First-principles data

Sr3Be3SbAs2H3 [R3]
functional: r²SCAN+D3(BJ)-ATM
remark: doubtful: it includes the strain energy of another functional's geometry
energy of mixing from SrBeAsH and SrBeSbH in the P3m1 structure: 8.596 meV/atom